Calculated properties

Crystal; Symmetry; Theory; Result
silicon sesquioxide (Si2O3); R-3c; r2SCAN; "max(⟨m_e*⟩, ⟨m_h*⟩) 1.37 mₑ; electron–hole mass asymmetry (larger mean mass divided by smaller) 2.27"
ZnAu2; I4/mmm; r2SCAN; magnetic moment 0.00 μB/atom
Lu3LiO4; Pm-3m; r2SCAN; "spin polarization P of the electric current (P < 0 for minority spin) 0.0 %; ω_p,min over all directions 6.07 eV; largest principal value of the plasma frequency tensor 6.07 eV; resistivity–mean free path product 13.1 10⁻¹⁶ Ω m²; ρ × λ (best axis) 13.1 10⁻¹⁶ Ω m²; ρλ figure of merit along the least favorable axis 13.1 10⁻¹⁶ Ω m²"
Mg2LiSb; Fm-3m; r2SCAN; calculated band gap 0.00 eV
MoTa; Cmmm; PBEsol; bulk resistivity at room temperature 5.6 μΩ·cm
Sn2CaN2; P-3m1; HSE06; calculated band gap 2.03 eV
ordered Cs0.5Li0.5O; Cmcm; r2SCAN; magnetic moment 0.00 μB/atom
TlSbSe2; Fd-3m; r2SCAN; magnetic moment 0.00 μB/atom